compound; space group; functional; result
BaTlInAs2; No. 12; r2SCAN+SOC; "valence-band spin splitting 0.00 meV; α (VB spin splitting) 0.00 eV Å; spin splitting of the conduction band 0.00 meV; conduction-band spin-splitting coefficient α 0.00 eV Å"
betaII-lithium cobalt silicate; -; HSE06 hybrid DFT; calculated smallest direct gap 5.00 eV